Computed values

compound & space group & case & method & remark & result \\
\hline
HfZrO & #156 & - & vdW-DF-cx & - & density of states within about 0.4 eV of the Fermi level 0.305 states/eV per atom \\
ScAuGa & #187 & neutral Au antisite on the Ga site (Au$_\text{Ga}$), 36-atom cell & DFT (r2SCAN) & doubtful & density of states within about 0.4 eV of the Fermi level 0.420 states/eV per atom \\
cubic niobium carbide & - & substitutional N on the C site (N$_\text{C}$), 12.5% N & rev-vdW-DF2 & - & density of states within about 0.4 eV of the Fermi level 0.320 states/eV per atom \\
Mn$_{5}$Co$_{6}$Si & #71 & neutral O in an interstitial position (O$_\text{i}$), 24-atom cell & DFT (r2SCAN) & - & density of states within about 0.4 eV of the Fermi level 0.572 states/eV per atom; spin polarisation near the Fermi level 66.22 %; net spin moment of the cell 42.11 μB; largest spin moment on one atom 3.318 μB \\
In2CAt2 & P-3m1 & - & SCAN+rVV10 & - & density of states within about 0.4 eV of the Fermi level 0.330 states/eV per atom \\
TaTi3C4 & Pm-3m & neutral C vacancy (next to 6 Ti), 32-atom cell & DFT-PBEsol & - & density of states within about 0.4 eV of the Fermi level 0.280 states/eV per atom \\
Nb$_{2}$AuC & #194 & substitutional Ge on the C site (Ge$_\text{C}$), 1 in 8 & DFT-PBEsol & - & density of states within about 0.4 eV of the Fermi level 0.601 states/eV per atom \\
Z phase (NbCrN) & - & substitutional In on the Cr site (In$_\text{Cr}$), 1 in 8 & DFT-PBEsol & - & density of states within about 0.4 eV of the Fermi level 0.474 states/eV per atom \\